Simulation summary

At the DFT (PBEsol) level, a neutral Ba interstitial in KBaSb (P31m) (27-atom cell) (remark: doubtful: the moment doesn't fit the electron count, so bands are partly filled on this k-mesh) shows a net spin moment of the cell of 1.049 μB and a largest spin moment on one atom of 0.169 μB.